GGA-PBEsol run on orthorhombic PbMg2S2Se [#36] finished: ΔEf = -1.03 eV per atom